Simulation summary

Within PET-OMat-S (machine-learned potential), the (010) surface of VWCo2Si2 in Pmc21 (13.6 Å film) is found to have a γ_surf of 2.76 J m-2.
the GeSiCSn(11-20) surface in P3m1 (t_film = 7.4 Å) was studied in PBE, where its γ_surf equals 0.81 J m-2.
The (110) surface of Fe3Ni2 in I4/mmm (5.3 Å film) was studied in EAM (force field), where its γ_surf equals 1.66 J m-2.
A (110)-oriented surface of schiavinatoite (BNbO4) (t_film = 6.5 Å) was studied in LDA, where its γ_surf equals 1.82 J m-2.
Within PBEsol+D3(BJ), the MgTe(110) surface in Fm-3m (t_film = 16.7 Å) (remark: doubtful: it includes the strain energy of another functional's geometry) is found to have a γ_surf of 0.87 J m-2.
Within PBE, the Li3As(110) surface in Fm-3m (t_film = 15.2 Å) is found to have a γ_surf of 0.65 J m-2.
Within EAM (force field), the CoFe(11-20) surface in R-3m (t_film = 5.1 Å) is found to have a γ_surf of 2.02 J m-2.
The (010) surface of Sn2Si3C2Ge3 in Cm (3.8 Å film) was studied in LDA (remark: doubtful: it includes the strain energy of another functional's geometry), where its γ_surf equals 0.88 J m-2.
Within LDA, the (111) surface of YB6 in Pm-3m (11.7 Å film) is found to have a γ_surf of 1.70 J m-2.
Within PBE, the (010) surface of Ta2NbN3 in Amm2 (5.9 Å film) (remark: doubtful: it includes the strain energy of another functional's geometry) is found to have a γ_surf of 3.01 J m-2.
Within PBEsol, the Ge2Sb2Te5(010) surface in Cm (t_film = 9.0 Å) is found to have a γ_surf of 0.25 J m-2.
the B20 CoSi(001) surface (t_film = 11.0 Å) was studied in MS2 (remark: doubtful: it includes the strain energy of another functional's geometry), where its γ_surf equals 2.30 J m-2.